Simulation summary

HSE06+D3 gives TaOCl2 in C2/m a magnetic moment per atom of 0.0 μB per atom.
r2SCAN+rVV10 gives YBr2F in P63/mmc, No. 194 a magnetic moment per atom of 0.0 μB per atom.